Simulation summary

compound; system; functional; remark; infrared band strength per cell for out-of-plane polarisation [km/mol]
α-cristobalite SiO2(101) with 4.9 single silanols per nm²; "band of the bend of OH bonded to Si (the lower in wavenumber of 2 such; one mode per cell) at the reacting site before the step O-Ru(C5H5)* + H2O → O-Ru(OH)* + CpH (earlier: RuCp2 binds at O-H and loses Cp as CpH), 1.6 nm² cell"; PBEsol; not checked against measurements; 84